DFT results

## Pd5Au2Cu (space group Pbam), neutral Pd vacancy defect (site 1 of 3), 32-atom host supercell
r2SCAN+SOC results
N(E) within ~0.4 eV of EF: 1.028 states/eV per atom

## ScPd2Ga (space group P63/mmc)
r2SCAN results
E_f: -0.88 eV per atom

## CaZn2AlSi (space group Imm2), (010) surface, 12.3 Å film
PBEsol results
remark: doubtful
N(E) within ~0.2 eV of EF: 0.329 states/eV per atom

## CsKSe (space group P4/nmm)
PBEsol results
cell volume per atom: 38.2 A^3/atom

## Cd3ZnSn2O8 (space group Pm), neutral Sn vacancy defect (site 1 of 2), 28 atoms per supercell, pure elements as reference
N12 results
remark: doubtful: it includes the strain energy of another functional's geometry
defect formation enthalpy ΔHf: 10.48 eV

## (101)-oriented La2YSb2 surface (space group P4/mbm), film thickness 7.7 Å
PBEsol results
N(E) within ~0.2 eV of EF: 0.965 states/eV per atom

## ZrNi2Si, (10-10) slab, slab thickness of about 10 Å, surface indexed in the ordered cell
PBEsol results
cell parameter a: 3.940 Å
b lattice parameter: 8.052 Å
mean NN distance: 2.391 Å
thickness t measured between outermost atomic centres: 8.819 Å

## GaSBr (space group Pmn21)
M05-2X results
computed largest Eg near the Fermi energy: 6.158 eV
computed energy gap between occupied and unoccupied states: 6.158 eV

## TaRh2Ni (space group I4/mmm)
SCAN+rVV10 results
N(E) within ~0.4 eV of EF: 0.993 states/eV per atom

## InAlS3 (space group C2/m), neutral antisite Al on the In sublattice, 30 atoms per supercell, pure elements as reference
LDA results
remark: doubtful: it includes the strain energy of another functional's geometry
defect formation enthalpy ΔHf: -1.17 eV

## β1-Ni3Si, Rh replacing Ni, 1 of 24 replaced
WC results
N(E) within ~0.4 eV of EF: 0.692 states/eV per atom

## Zr2N (space group I41/amd)
PBEsol results
N(E) within ~0.2 eV of EF: 0.409 states/eV per atom

## SrMg2Zn9 (space group C2/m), neutral antisite Zn on the Mg sublattice, 36 atoms per supercell, pure elements as reference
PET-MAD-S 1.6 (machine-learned potential) results
defect formation enthalpy ΔHf: 0.78 eV

## Hf2Sn2S5Se3 (space group Pm), Te replacing S (site 3 of 5), 10% Te substitution
r2SCAN+D3(BJ) results
cell parameter a: 6.440 Å
b lattice parameter: 3.719 Å
unit-cell edge length c: 12.37 Å
mean dopant–neighbour distance over the 3 closest atoms: 2.879 Å
change in average atomic volume: 2.453 %

## (001)-oriented LaAu surface (space group Pnma), film thickness 5.9 Å
PBEsol results
N(E) within ~0.2 eV of EF: 1.457 states/eV per atom

## TiV27Co4 (space group I4/mmm)
r2SCAN results
N(E) within ~0.4 eV of EF: 1.276 states/eV per atom

## A-type Y2O3 (space group P-3m1), W substituting for Y, 1 in 18
TASK results
total spin moment ms of the cell: 3 μ_B
maximum spin magnetic moment on a single atom: 2.307 μ_B

## TaMoSi, (010) film, about 12 Å thick ({100} on the underlying tetragonal axes), with Nb for the outermost Ta
r2SCAN results
vacuum work function: 3.74 eV

## V3Pt2 (space group Fmmm)
PET-OMat-S (machine-learned potential) results
cell volume per atom: 14.2 A^3/atom

## Al2O3 (space group P63/mmc), neutral Al vacancy defect (6-fold site), 40-atom host supercell
HSE06 results
computed largest Eg near the Fermi energy: 4.415 eV
computed energy gap between occupied and unoccupied states: 0.000 eV
total spin moment ms of the cell: 3 μ_B
maximum spin magnetic moment on a single atom: 0.439 μ_B
measured: undoped Al2O3 (phase not stated): band gap 8.86 eV (perpendicular)

## Zn3Al2Se6 (space group R3), In substituting for Zn, 8.33% In
PBEsol results
remark: doubtful: the moment doesn't fit the electron count, so bands are partly filled on this k-mesh
total spin moment ms of the cell: 0.509 μ_B
maximum spin magnetic moment on a single atom: 0.106 μ_B

## PdS (space group P42/mmc), (101) surface, 9.1 Å film
LDA results
ionization potential: 5.78 eV

## KInP (space group C2/m), neutral Li interstitial, 36-atom host supercell
r2SCAN results
computed largest Eg near the Fermi energy: 0.797 eV
computed energy gap between occupied and unoccupied states: 0.000 eV

## SnSi4 (space group C2/m)
r2SCAN results
cell parameter a: 13.27 Å
b lattice parameter: 3.993 Å
unit-cell edge length c: 9.794 Å